Computed values

ZrHfSr₂O₆ (No. 12) was studied in DFT-PBEsol (remark: doubtful: it includes the strain energy of another functional's geometry), where its mixing energy relative to SrHfO₃ and SrZrO₃ in the Imma structure equals 0.179 meV atom⁻¹.